First-principles data

optPBE-vdW run on Ga2TaV (Pm, no. 6) (remark: doubtful: the cell and its end members may not have kept one structure) finished: mixing energy relative to TaGa and VGa in the Cmcm structure = 76.06 meV per atom